| Formula | Space group | Method | Remark | Result |
|---|---|---|---|---|
| Zn2Cd6SSe7 | P3m1, trigonal | rev-vdW-DF2 | - | hole mass (harmonic mean over directions) 0.171 m_e |
| Ce2N2S | P-3m1, trigonal | DFT-r2SCAN | doubtful | hole mass (harmonic mean over directions) 1.187 m_e |
| Pb3SSeTe | P3m1, trigonal | GLLB-SC | doubtful | hole mass (harmonic mean over directions) 0.136 m_e |
| Sr2SiGeN4 | I-4 | DFT-PBEsol | - | hole mass (harmonic mean over directions) 1.292 m_e; shear modulus (Hill average) 65.96 GPa; Young's modulus (Hill average) 168.6 GPa; highest zone-centre vibration of the computed cell 833.2 cm⁻¹; energy of mixing from SrGeN2 and SrSiN2 in the I-42d structure 4.188 meV/atom; Poisson's ratio (Hill average) 0.278 |